Calculated properties

Formula; Case; Method; Remark; Result
the aqueous cleavage of the Si-O bond of Si(OH)3-OSiH3 (a cluster model of SiO2) by acetic acid; 3 further explicit waters, etchant at 1 mol/L, associative path; LC-ωPBE-D3(BJ)/SMD//B3LYP-D4; this method missed its lab check; "maximum Gibbs energy rise from the reactants or any minimum to a later transition state at 25 °C 80.1 kJ/mol; log10 of the Eyring rate constant per bond (s⁻¹) at 25 °C and 1 M etchant -1.2"
aqueous cleavage of the In-O bond of In(OH)2(H2O)-OZn(OH)(H2O)2 (a cluster model of an oxide of In, Ga, Zn or Sn, such as IGZO or ITO) by H2O2 (keeping its O-O bond); extra explicit waters: 3, etchant: 1 M, path: new group binds to the metal first; LC-ωPBE-D3(BJ)/SMD//B3LYP-D4; "this method missed its lab check; the metal has fewer neighbors than in many solids, so may react far more easily than its film; the metal may hold too few waters; ωB97M-V's barriers on metals are below measured ones; forms with a further bridge, which can be much lower, were left out"; "maximum Gibbs energy rise from the reactants or any minimum to a later transition state at 25 °C 39.6 kJ/mol; log10 of the Eyring rate constant per bond (s⁻¹) at 25 °C and 1 M etchant 5.9"
aqueous cleavage of the Si-O bond of Si(OH)3-OB(OH)3⁻ (a cluster model of borosilicate glass) by F⁻; with 3 extra explicit water molecules and 1 M etchant, via an associative route other than the lowest route identified; PBE0-D3(BJ)/SMD//B3LYP-D4; "this method missed its lab check; continuum solvation is poor at so high a charge"; maximum Gibbs energy rise from the reactants or any minimum to a later transition state at 25 °C 85.4 kJ/mol
Ge-Si bond breaking by H2O in the water-solvated Ge(SiH₃)F₂-SiH₃ cluster model of SiGe; direct pathway with no adduct intermediate, in pure water, 3 extra water molecules treated explicitly; ωB97M-V/SMD//B3LYP-D4; "this method missed its lab check; ωB97M-V's barriers for Ge and SiGe are far above those from measured etch rates"; "maximum Gibbs energy rise from the reactants or any minimum to a later transition state at 25 °C 161.0 kJ/mol; common logarithm of the transition-state theory (TST) rate per bond per second in pure water at 25 °C -15.4"
Si–C bond cleavage in the SiC or SiCO cluster model Si(OH)₃-CH₂SiH₃ by HF₂⁻ in aqueous solution; 2 further explicit waters, etchant at 1 mol/L, an alternative to the lowest path found, dissociative path; DLPNO-CCSD(T)/CBS//B3LYP-D4 plus ωB97M-V/SMD solvation; this method missed its lab check; maximum Gibbs energy rise from the reactants or any minimum to a later transition state at 25 °C 185.2 kJ/mol
aqueous Si-N acid hydrolysis of Si(NH₂)₂(OH)-N(SiH₃)₂ (SiN cluster model) with H₃O⁺; with 3 extra explicit water molecules and 1 M etchant, via an associative route other than the lowest route identified; ωB97M-V/C-PCM//B3LYP-D4; "this method missed its lab check; ωB97M-V's Si-N barriers are far below those from measured etch rates"; maximum Gibbs energy rise from the reactants or any minimum to a later transition state at 25 °C 82.7 kJ/mol
the aqueous cleavage of the P-O bond of PO(OH)2-OSi(OH)3 (a cluster model of phosphosilicate glass) by HF; 3 further explicit waters, etchant at 1 mol/L, an alternative to the lowest path found, associative path; ωB97M-V/SMD//B3LYP-D4; this method missed its lab check; maximum Gibbs energy rise from the reactants or any minimum to a later transition state at 25 °C 110.9 kJ/mol
the aqueous cleavage of the Si-Ge bond of SiH2(OH)-Ge(SiH3)3 (a cluster model of SiGe) by HF2⁻; 3 further explicit waters, etchant at 1 mol/L, associative path; ωB97M-V/C-PCM//B3LYP-D4; "this method missed its lab check; rough, as its top isn't a saddle; ωB97M-V's barriers for Ge and SiGe are far above those from measured etch rates"; "maximum Gibbs energy rise from the reactants or any minimum to a later transition state at 25 °C 72.4 kJ/mol; log10 of the Eyring rate constant per bond (s⁻¹) at 25 °C and 1 M etchant 0.1"
Si–Si bond rupture on H₂O attack in aqueous medium (silicon represented by the cluster SiH₂(OH)–SiH₃); direct pathway with no adduct intermediate, in pure water, 3 extra water molecules treated explicitly; DLPNO-CCSD(T)/CBS//B3LYP-D4 plus ωB97M-V/SMD solvation; this method missed its lab check; "maximum Gibbs energy rise from the reactants or any minimum to a later transition state at 25 °C 114.3 kJ/mol; common logarithm of the transition-state theory (TST) rate per bond per second in pure water at 25 °C -7.2"
Si–O bond cleavage in Si(OSiH₃)F₂-OSiH₃ (SiO₂ cluster model) by acetic acid in aqueous solution; with 3 extra explicit water molecules and 1 M etchant, via an associative route; ωB97M-V/SMD//B3LYP-D4; this method missed its lab check; "maximum Gibbs energy rise from the reactants or any minimum to a later transition state at 25 °C 77.1 kJ/mol; log10 of the Eyring rate constant per bond (s⁻¹) at 25 °C and 1 M etchant -0.7; dilute-limit log k at 25 °C (k = second-order Eyring rate constant per bond in M⁻¹ s⁻¹) -0.7"
cleavage of the In–P bond by HBr in water for the InCl₂(H₂O)-PH₂ cluster model of InP; 3 additional explicit water molecules, 1 M preassociated etchant, incoming ligand binds to the metal first; LC-ωPBE-D3(BJ)/SMD//B3LYP-D4; "this method missed its lab check; the metal has fewer neighbors than in many solids, so may react far more easily than its film; the metal may hold too few waters; ωB97M-V's barriers on metals are below measured ones"; "maximum Gibbs energy rise from the reactants or any minimum to a later transition state at 25 °C 36.6 kJ/mol; common logarithm of the transition-state theory (TST) rate per bond per second with 1 molar pre-associated etchant at 25 °C 6.4"
Ge–Te bond scission in GeH₂(OH)-TeGeH₃, a molecular model of GeTe, via acidic hydrolysis with H₃O⁺ in water; with 3 extra explicit water molecules and 1 M etchant, via an associative route other than the lowest route identified; LC-ωPBE-D3(BJ)/SMD//B3LYP-D4; "this method missed its lab check; probably too high, as the hydronium must stay beside the bond"; maximum Gibbs energy rise from the reactants or any minimum to a later transition state at 25 °C 104.0 kJ/mol
Ge-H bond cleavage in Ge(SiH₃)(OH)₂-H (SiGe cluster model) by aqueous HF₂⁻; with 3 extra explicit water molecules and 1 M etchant, via an associative route; PBE0-D3(BJ)/SMD//B3LYP-D4; "this method missed its lab check; ωB97M-V's barriers for Ge and SiGe are far above those from measured etch rates"; "maximum Gibbs energy rise from the reactants or any minimum to a later transition state at 25 °C 104.9 kJ/mol; log10 of the Eyring rate constant per bond (s⁻¹) at 25 °C and 1 M etchant -5.6"
the aqueous cleavage of the Si-N bond of SiF3-NHSiH3 (a cluster model of silicon nitride) by water (helped by F⁻); 3 further explicit waters, etchant at 1 mol/L, an alternative to the lowest path found, associative path; LC-ωPBE-D3(BJ)/SMD//B3LYP-D4; "this method missed its lab check; ωB97M-V's Si-N barriers are far below those from measured etch rates"; maximum Gibbs energy rise from the reactants or any minimum to a later transition state at 25 °C 28.1 kJ/mol
the aqueous cleavage of the Si-Si bond of SiH2(OH)-SiH2SiH3 (a cluster model of silicon) by HF; 3 further explicit waters, etchant at 1 mol/L, associative path; ωB97M-V/SMD//B3LYP-D4; this method missed its lab check; "maximum Gibbs energy rise from the reactants or any minimum to a later transition state at 25 °C 74.8 kJ/mol; log10 of the Eyring rate constant per bond (s⁻¹) at 25 °C and 1 M etchant -0.3; dilute-limit log k at 25 °C (k = second-order Eyring rate constant per bond in M⁻¹ s⁻¹) -0.3"
aqueous-phase scission of the germanium–oxygen bond in Ge(OH)F₂-OGe(OH)₃ (a molecular model for GeO₂) by the F⁻ ion; with 3 extra explicit water molecules and 1 M etchant, via an associative route; r2SCAN-D4/SMD//B3LYP-D4; this method missed its lab check; "maximum Gibbs energy rise from the reactants or any minimum to a later transition state at 25 °C 19.7 kJ/mol; log10 of the Eyring rate constant per bond (s⁻¹) at 25 °C and 1 M etchant 9.3"
aqueous Si(OH)₃-OPO(OH)₂ + H2O reaction (Si–O cleavage, cluster model of phosphosilicate glass); microsolvated by 3 additional waters, in pure water, associative channel; PBE0-D3(BJ)/SMD//B3LYP-D4; this method missed its lab check; "maximum Gibbs energy rise from the reactants or any minimum to a later transition state at 25 °C 49.6 kJ/mol; common logarithm of the transition-state theory (TST) rate per bond per second in pure water at 25 °C 4.1"
aqueous-phase Si–C scission by F⁻ in the Si(OH)F₂-CH₂SiH₃ cluster model of SiC or SiCO; with 3 extra explicit water molecules and 1 M etchant, via an associative route; ωB97M-V/C-PCM//B3LYP-D4; this method missed its lab check; "maximum Gibbs energy rise from the reactants or any minimum to a later transition state at 25 °C 131.6 kJ/mol; log10 of the Eyring rate constant per bond (s⁻¹) at 25 °C and 1 M etchant -10.3"
the aqueous cleavage of the Si-O bond of Si(OH)3-OB(OH)2 (a cluster model of borosilicate glass) by HF with H3O⁺; 3 further explicit waters, etchant at 1 mol/L, its parts already together, an alternative to the lowest path found, associative path; PBE0-D3(BJ)/SMD//B3LYP-D4; this method missed its lab check; maximum Gibbs energy rise from the reactants or any minimum to a later transition state at 25 °C 61.8 kJ/mol
aqueous oxidation of the Si-Si bond of SiH-Si across the dimer of a nine-atom cage cut from Si(100) and capped with H (a cluster model of silicon) by HO2⁻; 3 extra explicit H2O, [etchant] = 1 M, multistep oxidation, not the lowest path found; LC-ωPBE-D3(BJ)/SMD//B3LYP-D4; this method missed its lab check; maximum Gibbs energy rise from the reactants or any minimum to a later transition state at 25 °C 76.7 kJ/mol
aqueous-phase scission of the silicon–oxygen bond in SiF₃-OSi(OH)F₂ (a molecular model for SiO₂) by the F⁻ ion; with 3 extra explicit water molecules and 1 M etchant, via an associative route other than the lowest route identified; LC-ωPBE-D3(BJ)/SMD//B3LYP-D4; "this method missed its lab check; rough, as a constrained structure stands in for a saddle; the vibrations don't confirm a saddle"; maximum Gibbs energy rise from the reactants or any minimum to a later transition state at 25 °C 44.6 kJ/mol
In-N bond breaking by H2O in the water-solvated In(OH)₂(H₂O)-NHIn(OH)₂(H₂O) cluster model of InN; model with 3 extra explicit waters, bond hydrolysis in pure water; r2SCAN-D4/SMD//B3LYP-D4; "this method missed its lab check; the metal has fewer neighbors than in many solids, so may react far more easily than its film; the metal may hold too few waters; ωB97M-V's barriers on metals are below measured ones; forms with a further bridge, which can be much lower, were left out"; "maximum Gibbs energy rise from the reactants or any minimum to a later transition state at 25 °C 59.7 kJ/mol; common logarithm of the transition-state theory (TST) rate per bond per second in pure water at 25 °C 2.3"
H₃PO₄-induced splitting of Si(OH)₂F-OSiH₃ (SiO₂ model cluster) at its Si–O bond with H₃O⁺ as co-reactant under aqueous conditions; 1 M pre-complexed etchant, +3 explicit H2O, associative route; ωB97M-V/C-PCM//B3LYP-D4; this method missed its lab check; "maximum Gibbs energy rise from the reactants or any minimum to a later transition state at 25 °C 67.1 kJ/mol; common logarithm of the transition-state theory (TST) rate per bond per second with 1 molar pre-associated etchant at 25 °C 1.0"
Si–C bond cleavage in the SiC or SiCO cluster model SiF₃-CH(SiH₃)₂ by OH⁻ in aqueous solution; with 3 extra explicit water molecules and 1 M etchant, via an associative route; PBE0-D3(BJ)/SMD//B3LYP-D4; this method missed its lab check; "maximum Gibbs energy rise from the reactants or any minimum to a later transition state at 25 °C 121.3 kJ/mol; log10 of the Eyring rate constant per bond (s⁻¹) at 25 °C and 1 M etchant -8.5"
reaction in water in which HF, acting with acetic acid, cleaves the Si–O bond of a Si(OH)₃-OSiH₃ cluster used to model SiO₂; 1 M pre-complexed etchant, +3 explicit H2O, associative route; LC-ωPBE-D3(BJ)/SMD//B3LYP-D4; this method missed its lab check; "maximum Gibbs energy rise from the reactants or any minimum to a later transition state at 25 °C 49.0 kJ/mol; common logarithm of the transition-state theory (TST) rate per bond per second with 1 molar pre-associated etchant at 25 °C 4.2"
aqueous cleavage of the Ge-Si bond of Ge(OSiH3)3-SiH3 (a cluster model of SiGe under its native oxide) by F⁻; with 3 extra explicit water molecules and 1 M etchant, via an associative route; PBE0-D3(BJ)/SMD//B3LYP-D4; "this method missed its lab check; B3LYP-D4 and ωB97M-V disagree, so the saddle may be misplaced; ωB97M-V's barriers for Ge and SiGe are far above those from measured etch rates"; "maximum Gibbs energy rise from the reactants or any minimum to a later transition state at 25 °C 165.4 kJ/mol; log10 of the Eyring rate constant per bond (s⁻¹) at 25 °C and 1 M etchant -16.2"
Si–N bond cleavage in the silicon nitride cluster model Si(OH)₃-NH₂ by HF with H₃PO₄ in aqueous solution; 1 M pre-complexed etchant, +3 explicit H2O, associative route; PBE0-D3(BJ)/SMD//B3LYP-D4; "this method missed its lab check; ωB97M-V's Si-N barriers are far below those from measured etch rates"; "maximum Gibbs energy rise from the reactants or any minimum to a later transition state at 25 °C 26.8 kJ/mol; common logarithm of the transition-state theory (TST) rate per bond per second with 1 molar pre-associated etchant at 25 °C 8.1"
the aqueous cleavage of the Ta-O bond of TaO(OH)2-OTaO(OH)2 (a cluster model of Ta2O5) by acetic acid; 3 further explicit waters, etchant at 1 mol/L, a path on which the metal first binds the new group; ωB97M-V/C-PCM//B3LYP-D4; "this method missed its lab check; the metal has fewer neighbors than in many solids, so may react far more easily than its film; the metal may hold too few waters; ωB97M-V's barriers on metals are below measured ones; forms with a further bridge, which can be much lower, were left out"; "maximum Gibbs energy rise from the reactants or any minimum to a later transition state at 25 °C 90.0 kJ/mol; log10 of the Eyring rate constant per bond (s⁻¹) at 25 °C and 1 M etchant -3.0"
aqueous cleavage of the Si-H bond of Si(BH3⁻)(SiH3)(OH)-H (a cluster model of silicon with boron) by F⁻; with 3 extra explicit water molecules and 1 M etchant, via an associative route; ωB97M-V/C-PCM//B3LYP-D4; "this method missed its lab check; continuum solvation is poor at so high a charge"; "maximum Gibbs energy rise from the reactants or any minimum to a later transition state at 25 °C 108.4 kJ/mol; log10 of the Eyring rate constant per bond (s⁻¹) at 25 °C and 1 M etchant -6.2"
aqueous Si–O hydrolysis (cluster: Si(OSiH₃)₂F-OSiH₃, model for: SiO₂, reagent: H2O, assisting species: H₃PO₄); with 3 extra explicit water molecules and 1 M etchant, via an associative route; PBE0-D3(BJ)/SMD//B3LYP-D4; this method missed its lab check; "maximum Gibbs energy rise from the reactants or any minimum to a later transition state at 25 °C 63.6 kJ/mol; log10 of the Eyring rate constant per bond (s⁻¹) at 25 °C and 1 M etchant 1.7"
silicon–hydrogen bond scission in Si(OH)F₂-H on reaction with HF₂⁻ under aqueous conditions; with 3 extra explicit water molecules and 1 M etchant, via an associative route other than the lowest route identified; r2SCAN-D4/SMD//B3LYP-D4; this method missed its lab check; maximum Gibbs energy rise from the reactants or any minimum to a later transition state at 25 °C 41.7 kJ/mol
the aqueous cleavage of the Si-N bond of Si(NH2)2(OH)-N(SiH3)2 (a cluster model of silicon nitride) by water; 3 further explicit waters, in pure water, an alternative to the lowest path found, associative path; r2SCAN-D4/SMD//B3LYP-D4; "this method missed its lab check; ωB97M-V's Si-N barriers are far below those from measured etch rates"; maximum Gibbs energy rise from the reactants or any minimum to a later transition state at 25 °C 72.2 kJ/mol